DFT results

* tetragonal HfPd6Bi (P4/mmm): DFT (r2SCAN) Bi 6p PDOS per atom integrated over occupied states 3.1, DOS-weighted average of E − EF over occupied Bi 6p states -4.52 eV
* orthorhombic Sc2Co5Zn5 (Pmmm): DFT (r2SCAN) Sc 3d PDOS per atom integrated over occupied states 2.0, DOS-weighted average of E − EF over occupied Sc 3d states -2.07 eV, Co 3d PDOS per atom integrated over occupied states 7.9, DOS-weighted average of E − EF over occupied Co 3d states -2.36 eV, Zn 3d PDOS per atom integrated over occupied states 9.9, DOS-weighted average of E − EF over occupied Zn 3d states -7.59 eV
* RaPb2Se3 (Immm): r2SCAN+rVV10 Pb 6s PDOS per atom integrated over occupied states 2.0, occupied Pb 6s band center relative to the valence band maximum -7.12 eV, Pb 6p PDOS per atom integrated over occupied states 1.6, Se 4p PDOS per atom integrated over occupied states 4.9, occupied Se 4p band center relative to the valence band maximum -1.61 eV
* TlVCl3 (P63/mmc): r2SCAN+U+rVV10 Tl 6s PDOS per atom integrated over occupied states 2.0, occupied Tl 6s band center relative to the valence band maximum -4.72 eV, Tl 6p PDOS per atom integrated over occupied states 0.7, V 3d PDOS per atom integrated over occupied states 3.7, occupied V 3d band center relative to the valence band maximum -1.04 eV, Cl 3p PDOS per atom integrated over occupied states 5.5
* tetragonal Ca2Rh3GaSi4 (P-4m2): DFT (r2SCAN) Rh 4d PDOS per atom integrated over occupied states 8.5, DOS-weighted average of E − EF over occupied Rh 4d states -3.06 eV, Ga 4s PDOS per atom integrated over occupied states 1.0, DOS-weighted average of E − EF over occupied Ga 4s states -7.72 eV, Ga 4p PDOS per atom integrated over occupied states 2.4, DOS-weighted average of E − EF over occupied Ga 4p states -4.38 eV
* monoclinic Sc6Ge2As3Te (C2/m): DFT (r2SCAN) Sc 3d PDOS per atom integrated over occupied states 1.8, DOS-weighted average of E − EF over occupied Sc 3d states -2.09 eV, Ge 4s PDOS per atom integrated over occupied states 1.5, DOS-weighted average of E − EF over occupied Ge 4s states -7.89 eV, Ge 4p PDOS per atom integrated over occupied states 3.3, DOS-weighted average of E − EF over occupied Ge 4p states -1.43 eV
* BaAl5 (P6/mmm): DFT (r2SCAN) Ba 5p PDOS per atom integrated over occupied states 5.9, DOS-weighted average of E − EF over occupied Ba 5p states -13.57 eV, Al 3p PDOS per atom integrated over occupied states 2.3, DOS-weighted average of E − EF over occupied Al 3p states -3.41 eV
* CePaN2Te (I4mm): DFT (r2SCAN) Ce 5d PDOS per atom integrated over occupied states 1.5, occupied Ce 5d band center relative to the valence band maximum -3.94 eV, Ce 4f PDOS per atom integrated over occupied states 1.2, occupied Ce 4f band center relative to the valence band maximum -0.54 eV, Pa 6d PDOS per atom integrated over occupied states 2.0, occupied Pa 6d band center relative to the valence band maximum -4.40 eV
* orthorhombic Y3RuIn2 (Cmmm): DFT (r2SCAN) Y 4d PDOS per atom integrated over occupied states 2.1, DOS-weighted average of E − EF over occupied Y 4d states -2.05 eV, Ru 4d PDOS per atom integrated over occupied states 7.4, DOS-weighted average of E − EF over occupied Ru 4d states -1.89 eV, In 5s PDOS per atom integrated over occupied states 1.1, DOS-weighted average of E − EF over occupied In 5s states -5.92 eV
* Ca2CoAl4Ge2 (I4/mmm): DFT (r2SCAN) Ge 4p PDOS per atom integrated over occupied states 3.6, DOS-weighted average of E − EF over occupied Ge 4p states -2.51 eV
* tetragonal BiCoPa2O8 (I-4): r2SCAN+U Pa 6d PDOS per atom integrated over occupied states 1.5, occupied Pa 6d band center relative to the valence band maximum -3.98 eV, Pa 5f PDOS per atom integrated over occupied states 1.4, occupied Pa 5f band center relative to the valence band maximum -2.46 eV, O 2p PDOS per atom integrated over occupied states 4.8, occupied O 2p band center relative to the valence band maximum -2.76 eV
* C24H32CdN4O14S2 (P-1): r2SCAN+rVV10 N 2p PDOS per atom integrated over occupied states 3.9, occupied N 2p band center relative to the valence band maximum -4.79 eV, H 1s PDOS per atom integrated over occupied states 0.5, occupied H 1s band center relative to the valence band maximum -6.24 eV, Cd 4d PDOS per atom integrated over occupied states 10, occupied Cd 4d band center relative to the valence band maximum -6.21 eV
* tetragonal PdCuAgAu (P4mm): DFT (r2SCAN) Pd 4d PDOS per atom integrated over occupied states 9.5, DOS-weighted average of E − EF over occupied Pd 4d states -2.35 eV, Cu 3d PDOS per atom integrated over occupied states 9.8, DOS-weighted average of E − EF over occupied Cu 3d states -2.31 eV, Ag 4d PDOS per atom integrated over occupied states 9.9, DOS-weighted average of E − EF over occupied Ag 4d states -4.43 eV
* monoclinic AuBiAs2 (C2/m): DFT (r2SCAN) Au 5d PDOS per atom integrated over occupied states 9.6, DOS-weighted average of E − EF over occupied Au 5d states -4.88 eV, Bi 6s PDOS per atom integrated over occupied states 1.9, DOS-weighted average of E − EF over occupied Bi 6s states -11.02 eV, Bi 6p PDOS per atom integrated over occupied states 3.1, DOS-weighted average of E − EF over occupied Bi 6p states -3.24 eV
* tetragonal Pd12PtAg3 (P4/mmm): DFT (r2SCAN) Pd 4d PDOS per atom integrated over occupied states 9.3, DOS-weighted average of E − EF over occupied Pd 4d states -2.37 eV, Pt 5d PDOS per atom integrated over occupied states 9.0, DOS-weighted average of E − EF over occupied Pt 5d states -2.96 eV, Ag 4d PDOS per atom integrated over occupied states 9.8, DOS-weighted average of E − EF over occupied Ag 4d states -4.23 eV
* antifluorite Mg2C: DFT (r2SCAN) C 2p PDOS per atom integrated over occupied states 4.5, occupied C 2p band center relative to the valence band maximum -1.77 eV
* Sn5SbSe4 (I4/m): r2SCAN+rVV10 Sn 5s PDOS per atom integrated over occupied states 1.8, DOS-weighted average of E − EF over occupied Sn 5s states -6.24 eV, Sn 5p PDOS per atom integrated over occupied states 1.9, Sb 5s PDOS per atom integrated over occupied states 1.6, DOS-weighted average of E − EF over occupied Sb 5s states -9.39 eV, Sb 5p PDOS per atom integrated over occupied states 3.5
* orthorhombic Ag3Sn (Pmm2): DFT (r2SCAN) Ag 4d PDOS per atom integrated over occupied states 9.8, DOS-weighted average of E − EF over occupied Ag 4d states -5.00 eV, Sn 5s PDOS per atom integrated over occupied states 1.6, DOS-weighted average of E − EF over occupied Sn 5s states -7.41 eV, Sn 5p PDOS per atom integrated over occupied states 3.0, DOS-weighted average of E − EF over occupied Sn 5p states -3.62 eV
* calcite-type CdCO3: DFT (r2SCAN) Cd 4d PDOS per atom integrated over occupied states 10, occupied Cd 4d band center relative to the valence band maximum -6.37 eV, C 2p PDOS per atom integrated over occupied states 1.4, occupied C 2p band center relative to the valence band maximum -6.33 eV, O 2p PDOS per atom integrated over occupied states 4.9, occupied O 2p band center relative to the valence band maximum -3.60 eV
* triclinic Tl2B4O5(OH)4·H2O (P-1): DFT (r2SCAN) B 2p PDOS per atom integrated over occupied states 1.1, occupied B 2p band center relative to the valence band maximum -5.12 eV, O 2p PDOS per atom integrated over occupied states 4.9, occupied O 2p band center relative to the valence band maximum -3.26 eV
* triclinic C7H3AsF8N4S3 (P-1): r2SCAN+rVV10 As 4p PDOS per atom integrated over occupied states 0.9, occupied As 4p band center relative to the valence band maximum -7.42 eV, N 2p PDOS per atom integrated over occupied states 3.4, occupied N 2p band center relative to the valence band maximum -3.99 eV, S 3p PDOS per atom integrated over occupied states 2.7, occupied S 3p band center relative to the valence band maximum -4.83 eV
* tetragonal CaCoRuB2 (I-4m2): DFT (r2SCAN) Co 3d PDOS per atom integrated over occupied states 7.9, DOS-weighted average of E − EF over occupied Co 3d states -1.82 eV, Ru 4d PDOS per atom integrated over occupied states 7.4, DOS-weighted average of E − EF over occupied Ru 4d states -3.29 eV, B 2p PDOS per atom integrated over occupied states 2.5, DOS-weighted average of E − EF over occupied B 2p states -3.39 eV
* monoclinic La11Y5O24 (C2): DFT (r2SCAN) La 5d PDOS per atom integrated over occupied states 1.2, occupied La 5d band center relative to the valence band maximum -1.81 eV, La 4f PDOS per atom integrated over occupied states 0.2, occupied La 4f band center relative to the valence band maximum -0.97 eV, Y 4d PDOS per atom integrated over occupied states 1.1, occupied Y 4d band center relative to the valence band maximum -1.79 eV
* cubic V2MoCr (F-43m): DFT (r2SCAN) V 3d PDOS per atom integrated over occupied states 3.9, DOS-weighted average of E − EF over occupied V 3d states -1.48 eV, Mo 4d PDOS per atom integrated over occupied states 5.4, DOS-weighted average of E − EF over occupied Mo 4d states -2.40 eV, Cr 3d PDOS per atom integrated over occupied states 5.2, DOS-weighted average of E − EF over occupied Cr 3d states -1.66 eV